Calculated properties

According to MACE-MPA-0+D3(BJ) (machine-learned potential), ordered GaP0.8As0.2 (Cm) has a bulk modulus K of 84 GPa.
According to PET-OMat-S+D3(BJ) (machine-learned potential), BiSbSeTe2 (R3m) has a bulk modulus K of 44 GPa.
At the MACE-MPA-0 (machine-learned potential) level, lithium indium sulfide (LiInS2) (R3m) shows a bulk modulus K of 46 GPa.
According to MACE-MPA-0+D3(BJ) (machine-learned potential), Sc2AlGaO6 (R3) has a bulk modulus K of 183 GPa.